Calculated properties

Q: What does PBE give for the (001) rutile-type magnesium hydride surface (slab thickness = 15.0 Å)?
A: The EA is 2.0 eV.

Q: What does PBE+D3(BJ) give for a 2D form of HfSn₂Se₆ (C2/m) (2 ML)?
A: The EA is 5.5 eV.

Q: What does HSE06@PBE give for the (110) surface of antifluorite Na2Se (Fm-3m) (19.3 Å film)?
A: The EA is 2.4 eV.

Task: estimate the HSE06@PBE result for a 2D form of ordered InSe₀.₇₅S₀.₂₅ (C2/m) (1L) (remark: doubtful).
Answer: EA 4.1 eV